Simulation summary

amorphous In-Ga-Zn oxide (In:Ga:Zn = 10:1:1), hydroxyl's O at interstitial H (charge +1) by r2SCAN with a full core hole (remark: such values missed their lab check; a learned potential made the glass; some sites aren't minima in HSE06; some sites include a lasting rearrangement of the glass) -> onset of the O K-edge absorption (where the cross-section reaches 0.25 Mb, with 1 eV broadening, calibrated to ZnO's measured peak, mean over 15 sites) 533.29 eV, onset of the O K-edge absorption (where the cross-section reaches 0.25 Mb, with 1 eV broadening, calibrated to ZnO's measured peak, lowest of 15 sites) 532.79 eV, onset of the O K-edge absorption (where the cross-section reaches 0.25 Mb, with 1 eV broadening, calibrated to ZnO's measured peak, highest of 15 sites) 533.74 eV, scatter (1σ) of the onset of the O K-edge absorption (over 15 sites) 0.29 eV, onset of the O K-edge absorption (where the cross-section reaches 0.25 Mb, with 1 eV broadening, calibrated to ZnO's measured peak, mean over the 4 sites where it's bonded to 2 In) 533.18 eV, onset of the O K-edge absorption (where the cross-section reaches 0.25 Mb, with 1 eV broadening, calibrated to ZnO's measured peak, mean over the 4 sites where it's bonded to 2 In and 1 Zn) 533.48 eV